First-principles data

Crystal	Space group	Case	Functional	Remark	Result
α-quartz SiO2	P3221	C on O's site next to C on Si's site, charge 0, C1 symmetry, local vibrational mode: the highest of 3, shared by the defect's C and C	HSE06 at r²SCAN's lattice	its lab check passed, but had no case like this	harm. freq. 1672 cm^-1
diamond cubic Si	Fd-3m	Al on Si's site next to interstitial C, charge 0, C2v symmetry, local vibrational mode: the highest of 3	r²SCAN	-	harm. freq. 954 cm^-1; harmonic mode frequency ω (64-site supercell, Brillouin zone sampled at one point) 968 cm^-1; harmonic wavenumber ν̃ with the defect's carbon-12 atom replaced by carbon-13 923 cm^-1